First-principles data

With HSE06, we obtain for one H sitting in an O vacancy of amorphous In-Ga oxide having In:Ga = 1:1 (average of 3 sites, each surrounded by 3 In + 1 Ga) (remark: a learned potential made the glass; not checked against measurements; in r2SCAN it would probably ionise first at some sites) a lowest single-jump barrier, M–H → M′–H, charge +1 of 1.38 eV.
Calculations on the gas-phase dissociative ionization e⁻ + Ni(C2Me2)(CO)2 → Ni(C2Me2)(CO) + CO⁺ + 2 e⁻ (C2Me2: 2-butyne) with r2SCAN-D4//ωB97X-D3(BJ) (remark: not checked against measurements) yield a thermochemical reaction threshold ΔE(0 K) of 15.79 eV.
Calculations on zinc blende AlN doped with Zr on 18.8% of cation sites, charge-compensated by cation vacancies on 6.25% of cation sites (fully relaxed Al$_{36}$Zr$_{9}$N$_{48}$ supercell, one special quasi-random structure) with r2SCAN+rVV10 yield an effective coordination number (ECN) of Al of 3.9, an average bond length l$_{av}$ of Al of 1.895 Å, an effective coordination number (ECN) of Zr of 3.9, an average bond length l$_{av}$ of Zr of 2.076 Å, an effective coordination number (ECN) of N of 3.6 and an average bond length l$_{av}$ of N of 1.917 Å.
With transition-state theory on rev-vdW-DF2//r2SCAN+rVV10, we obtain for the reaction [C4H7O]* + Hf(OtBu)4 → OtBu* + [C4H7O]Hf(OtBu)3* (Hf(OtBu)4 = tetrakis(tert-butoxo)hafnium) at a full inhibitor layer of butanal (bound by butanal → C4H7O* + ½ H2; 3.8 per nm²), less one molecule per cell, on bare Ru(0001) surface (1.57 nm² slab cell, gas phase at 10 Pa) (remark: not checked against measurements; with estimated vibrations) a log10 of the site-normalized net reaction rate in s⁻¹ at 150 °C, with competing channels neglected of -23.4, a log10 of the site-normalized net reaction rate in s⁻¹ at 250 °C, with competing channels neglected of -20.0 and a log10 of the site-normalized net reaction rate in s⁻¹ at 350 °C, with competing channels neglected of -17.6.
Calculations on a Ga atom (bonded to 5 O at 1.86 to 2.00 Å) in amorphous InGaZnO4 (defect-free, quenched sample 5) with r2SCAN with semicore states (remark: such values missed their lab check; a learned potential made the glass) yield a quadrupole interaction constant C_Q of the ⁷¹Ga nucleus of 26.2 MHz.
Calculations on the dissociation of Zr(O)H into ZrH and O in the gas phase with ωB97M-V//ωB97X-D3(BJ) (remark: not checked against measurements; a ground state's spin is unsure) yield a dissociation energy at 0 K of 7.87 eV.
Calculations on an F atom (bonded to Si of the surface; one of 2 alike) of reacted F2 (split into 2 × F (on Si)) on OH- and H-passivated Si(100)-2×1 (one of each per dimer, OH lining one side of the row and H the other) (θ = 0.85 nm⁻²) with HSE06 ΔSCF on r2SCAN+rVV10 geometries (remark: other products may be lower) yield a F 1s binding energy (referenced to the vacuum level of the adsorbate-free surface, calibrated to one measured line) of 689.99 eV.
With rev-vdW-DF2 with HSE06 band edges, we obtain for zinc on the gallium site in zincblende GaSb (μ$_{i}$ = μ$_{i}$(pure element) for every species) (remark: an unsure finite-size correction; not checked against measurements) a formation energy with the Fermi level at midgap of 0.10 eV and a lowest-formation-energy charge state at midgap of -1 e.
With r2SCAN on r2SCAN+rVV10 geometries, we obtain for the reaction Si-C + HF → Si-F + H-C of one molecule with one Si-C bond in H-free a-SiO_xC_y with 9 at.% C (cell composition Si$_{42}$C$_{10}$O$_{64}$) (reaction at Si having 3 Si–O and 1 Si–C bonds, cleaving a representative 1.89 Å bond to C that is 4-fold coordinated by Si at 107°, 114° and 117° to the cleaved bond) (remark: barely checked against measurements; the glass is a bond-switching model; probably about 0.2 eV too low, to judge by coupled cluster on molecules) a TS energy (relative to the isolated molecule and bare glass) of 2.05 eV and a reaction barrier measured from the molecule's most stable state beside the bond of 2.31 eV.
With r2SCAN, we obtain for manganese atom replacing iridium at the Σ3 [1-10](112) symmetric tilt grain boundary in IrAl of CsCl type (areal solute density 1/0.88 nm⁻²) (remark: not checked against measurements) an energy of the solute at its most stable segregation site minus that on a substitutional site in bulk IrAl of 0.08 eV.
With ωB97M-V//ωB97X-D3(BJ), we obtain for the gas-phase ion-pair formation e⁻ + AsHI → AsH⁺ + I⁻ + e⁻ (remark: not checked against measurements) a thermochemical reaction threshold ΔE(0 K) of 8.48 eV.
With PBE0-D3(BJ)/SMD//B3LYP-D4 with no outer waters and a literature proton hydration energy, we obtain for the aqueous half-reaction [Ir(OH)6]²⁻ + e⁻ ⇌ [Ir(OH)6]³⁻ (remark: the same calculation in ωB97M-V/SMD missed its lab check; the method's mean absolute error on like measurements is 0.38 V) an E°_red (vs. SHE) of -1.15 V.
With r2SCAN-D4//ωB97X-D3(BJ), we obtain for gaseous SiMe(OH)2 (name: dihydroxo(methyl)silicon) (remark: not checked against measurements) a vertical ionization energy of 7.70 eV, an ionization energy (adiabatic) of 6.44 eV, an electron affinity (vertical) of 0.28 eV, an adiabatic electron affinity of 0.86 eV and a vertical detachment energy of the anion of 1.42 eV.
With LAK on r2SCAN geometries, we obtain for an H atom (of a hydroxyl; nearest O at 0.988 and 1.76 Å; its O has Ga at 1.93 Å (which has 5 O), Zn at 2.05 Å (5 O)) at interstitial H (charge -1; as a hydroxyl; nearest metals Ga at 2.4 Å, Ga at 2.5 Å, Zn at 2.5 Å, Ga at 2.7 Å and Ga at 2.9 Å) in amorphous Ga-Zn mixed oxide with a molar Ga-to-Zn ratio of 1:1 (remark: such values missed their lab check, which had only other elements; a learned potential made the glass; metals trap two of the electrons, and in HSE06 such forms are almost never as stable as charge +1; includes a lasting rearrangement of the glass) a nuclear quadrupole coupling constant C_Q of ²H of 0.220 MHz and a quadrupolar asymmetry parameter η$_{Q}$ of 0.05.
Calculations on one Xe atom in a-SiCN:H with 21 at.% H (modeled as Si$_{46}$N$_{32}$C$_{26}$H$_{28}$) (at the migration bottleneck of one glass model, centred 2.21 Å from the nearest atom before gas insertion, tightest contact 2.54 Å from guest Xe to host H) with rev-vdW-DF2 on r2SCAN+rVV10 geometries (remark: not checked against measurements; the glass is a bond-switching model; bonds of the glass change; the gas only turns or shifts at the saddle) yield a permeation barrier (highest point on the lowest-barrier path through the glass, relative to the free gas) of 4.54 eV.
With rev-vdW-DF2, we obtain for solid Al2(C5H10N)2H4 (C5H10N has SMILES C1CC[N-]CC1) (molecular crystal, space group P21/c, Z = 2 in the primitive cell) (remark: this method missed its lab check on differences between like compounds; melting and decomposition are ignored; this method overstates metal-organics' vapor pressures, on average over tenfold; a very soft mode may overstate the entropy and pressure; this functional's sublimation energies depend on the pseudopotentials) a log10 vapour pressure (Pa) at 25 °C of -2.2, a log10 vapour pressure (Pa) at 75 °C of 0.4, a log10 vapour pressure (Pa) at 125 °C of 2.4, a log10 vapour pressure (Pa) at 175 °C of 3.9 and a T$_{subl}$ at p$_{sat}$ = 1 Torr of 391 K.